Calculated properties

According to rev-vdW-DF2, the band of the Si-O stretch of OH bonded to Si (mixed with the bend of OH bonded to Si; motion of the slab's own bonds; 3 modes per cell) at the reacting site before the step Hf-O-H* + ZrCl4 → Hf-O-ZrCl3* + HCl (earlier: HfCl4 binds at O-H and loses Cl as HCl, then H2O replaces the grafted group's Cl with OH, releasing HCl (three times)) on alpha-cristobalite SiO₂ (101) surface carrying 4.9 × 10¹⁴ single silanols/cm² (1.6 nm² cell) has an average bond length for the stretching mode of 1.633 angstrom.
At the r2SCAN+rVV10 level, the band of the Si-H stretch of SiH bonded to three Si (one mode per cell) at the reacting site after the step SiH3CH3(g) → SiH2CH3* + H* (at the two atoms of one dimer (bare Si and bare Si)) on clean, 2×1-reconstructed (001) face of silicon (2.4 nm² cell) (remark: the product may have lower forms) shows an average bond length for the stretching mode of 1.494 angstrom and a Cartesian interatomic force constant along the bond of 16.0 eV/Å².
At the rev-vdW-DF2 level, the band of the C-O stretch of CO bonded to Mo (the lower in wavenumber of 2 such; 4 modes per cell) at the reacting site after the step Mo(CO)6 → Mo(CO)5* + CO on NH₂/NH-terminated β-Si₃N₄(0001) (6.0 NH₂ nm⁻², 6.0 NH nm⁻²) (1.5 nm² cell) (remark: the product may have lower forms) shows an average bond length for the stretching mode of 1.161 angstrom.
At the DFT-PBEsol level, the band of the Si-Si stretch of SiH3 bonded to Si (one mode per cell) at the reacting site after the step Si2H6(g) → Si2H5* + H* (at neighbouring atoms of two dimers in one row (bare Ge and bare Ge)) on clean Ge(001)-2×1 (2.6 nm² cell) (remark: the product may have lower forms) shows an average bond length for the stretching mode of 2.342 angstrom.
At the rev-vdW-DF2 level, the band of the Si-H stretch of SiH bonded to two Ge and Si (one mode per cell) at the reacting site after the step Si-H* + Hf(NMe2)4 → Si-Hf(NMe2)3* + HNMe2 on Si₀.₅Ge₀.₅(100)-(2×1) at 1 ML H coverage (one H on each dimer atom) (1.2 nm² cell) (remark: one random arrangement of the alloy; the product may have lower forms) shows an average bond length for the stretching mode of 1.509 angstrom.
At the r2SCAN+rVV10 level, the band of the antisymmetric Hf-O stretch of O bonded to two Al and Hf (mixed with the skeletal bend at Al bonded to six O; one mode per cell) at the reacting site after the step O-H* + O-HfCl3* → (O)2HfCl2* + HCl (earlier: HfCl4 binds at O-H and loses Cl as HCl) on α-Al₂O₃(0001) (hydroxylated, bridging OH: 15.3 nm⁻²) (1.4 nm² cell) (remark: the product may have lower forms) shows an average bond length for the stretching mode of 1.921 angstrom and a Cartesian interatomic force constant along the bond of 21.7 eV/Å².
At the DFT-PBEsol level, the band of the O-H stretch of hydrogen-bonded OH bonded to two Hf (the lower in wavenumber of 2 such; one mode per cell) at the reacting site after the step O-H* + WF6 → O-WF5* + HF on hydroxylated (1̄11) surface of monoclinic HfO₂ with 2.3 terminal OH/nm² and 2.3 bridging OH/nm² (1.3 nm² cell) (remark: the product may have lower forms) shows an average bond length for the stretching mode of 1.018 angstrom.